A neutral La vacancy in LaCu4AsP2 (space group P4/nmm) (32-atom cell) was studied in WC, where its average DOS within approximately ±0.4 eV of the Fermi level equals 0.281 states/eV per atom.